Crystal, Case, Theory, Remark, Most stable defect charge state with the Fermi energy at the valence-band maximum of GaAs [e], Thermodynamically stable charge state at EF = E_CBM in GaAs [e]
O vacancy with extra F near the As-terminated GaAs(001)/Al₂O₃ interface, "a-Al₂O₃ region, 1.8 Å from interface 1 (top face of As-terminated GaAs(001) facing Al₂O₃)", HSE06, one site in one model; shallow levels aren't counted; includes a wider rearrangement of the stack; its depth differs with its charge, 1, -1